Calculated properties

| Crystal | Functional | Remark | Result |
|---|---|---|---|
| calcium (001) in contact with tantalum nitride (001) (rock salt type) | r2SCAN+rVV10 | this method failed its lab check | separation work 1.43 J/m²; work of adhesion (limited to the metal's work of cohesion) 1.10 J/m²; wetting angle 0 ° |
| Ti2AlN (0001) (P63/mmc) grown on yttrium disilicide (11-20) (P6/mmm) | r2SCAN+rVV10 | - | ideal work of separation (W_sep) 3.25 J/m²; shortest film–substrate distance 2.49 Å; work function difference (Ti2AlN minus YSi2) 1.11 eV |